{"compound": "Al4Au2CaSi", "space_group": "P4/nmm", "method": "r2SCAN meta-GGA", "electrons per atom (filled shells, Au 5d)": 9.5, "band centre from the Fermi level (filled shells, Au 5d) [eV]": -6.19, "electrons per atom (filled shells, Al 3p)": 2.3, "band centre from the Fermi level (filled shells, Al 3p) [eV]": -3.95, "electrons per atom (filled shells, Si 3p)": 3.4, "band centre from the Fermi level (filled shells, Si 3p) [eV]": -3.37}
{"compound": "Na2CdRhF8", "space_group": "Cmmm", "method": "r2SCAN meta-GGA", "electrons per atom (filled shells, Cd 4d)": 9.9, "band centre from the valence band top (filled shells, Cd 4d) [eV]": -5.86, "electrons per atom (filled shells, Rh 4d)": 6.6, "band centre from the valence band top (filled shells, Rh 4d) [eV]": -3.30, "electrons per atom (filled shells, F 2p)": 5.6, "band centre from the valence band top (filled shells, F 2p) [eV]": -3.16}
{"compound": "C9H19O5P", "space_group": "P-1", "method": "r2SCAN+rVV10", "electrons per atom (filled shells, O 2p)": 4.9, "band centre from the valence band top (filled shells, O 2p) [eV]": -3.89}
{"compound": "RbNdMo2O8", "space_group": "Pbcn", "method": "r2SCAN meta-GGA", "electrons per atom (filled shells, O 2p)": 4.8, "band centre from the valence band top (filled shells, O 2p) [eV]": -1.86}
{"compound": "InSnF7", "space_group": "P21/c", "method": "r2SCAN meta-GGA", "electrons per atom (filled shells, Sn 5p)": 0.7, "band centre from the valence band top (filled shells, Sn 5p) [eV]": -3.10, "electrons per atom (filled shells, F 2p)": 5.6, "band centre from the valence band top (filled shells, F 2p) [eV]": -1.46}
{"compound": "MnPtSnO6", "space_group": "P42nm", "method": "r2SCAN+U", "electrons per atom (filled shells, Mn 3d)": 4.8, "band centre from the valence band top (filled shells, Mn 3d) [eV]": -4.77, "electrons per atom (filled shells, Pt 5d)": 7.6, "band centre from the valence band top (filled shells, Pt 5d) [eV]": -3.89, "electrons per atom (filled shells, Sn 5s)": 0.6, "band centre from the valence band top (filled shells, Sn 5s) [eV]": -7.42}
{"compound": "Al5GaSr3Ba2", "space_group": "P-6m2", "method": "r2SCAN meta-GGA", "electrons per atom (filled shells, Al 3p)": 2.6, "band centre from the Fermi level (filled shells, Al 3p) [eV]": -2.32}
{"compound": "PbFeZr(PO4)3", "space_group": "R3c", "method": "r2SCAN+U", "electrons per atom (filled shells, Pb 6s)": 1.9, "band centre from the valence band top (filled shells, Pb 6s) [eV]": -5.14, "electrons per atom (filled shells, Pb 6p)": 0.8, "band centre from the valence band top (filled shells, Pb 6p) [eV]": -3.13, "electrons per atom (filled shells, Fe 3d)": 5.6, "band centre from the valence band top (filled shells, Fe 3d) [eV]": -5.83}
{"compound": "C8H15NO6", "space_group": "P1", "method": "r2SCAN+rVV10", "electrons per atom (filled shells, N 2p)": 3.9, "band centre from the valence band top (filled shells, N 2p) [eV]": -6.99}
{"compound": "YBa2GeTe5", "space_group": "Cmc21", "method": "r2SCAN+rVV10", "electrons per atom (filled shells, Ba 5p)": 6.0, "band centre from the Fermi level (filled shells, Ba 5p) [eV]": -13.78, "electrons per atom (filled shells, Y 4d)": 1.8, "electrons per atom (filled shells, Ge 4s)": 1.6, "band centre from the Fermi level (filled shells, Ge 4s) [eV]": -8.80, "electrons per atom (filled shells, Ge 4p)": 2.4}
{"compound": "Pt5La7", "space_group": "C2/m", "method": "r2SCAN meta-GGA", "electrons per atom (filled shells, La 5d)": 2.0, "band centre from the Fermi level (filled shells, La 5d) [eV]": -2.44, "electrons per atom (filled shells, La 4f)": 0.2, "band centre from the Fermi level (filled shells, La 4f) [eV]": -2.57, "electrons per atom (filled shells, Pt 5d)": 8.9, "band centre from the Fermi level (filled shells, Pt 5d) [eV]": -3.70}
{"compound": "Ag3Co2Cl8", "space_group": "C2/m", "method": "r2SCAN+U", "electrons per atom (filled shells, Ag 4d)": 9.8, "band centre from the Fermi level (filled shells, Ag 4d) [eV]": -2.23, "electrons per atom (filled shells, Co 3d)": 7.2, "band centre from the Fermi level (filled shells, Co 3d) [eV]": -3.62, "electrons per atom (filled shells, Cl 3p)": 5.6, "band centre from the Fermi level (filled shells, Cl 3p) [eV]": -2.73}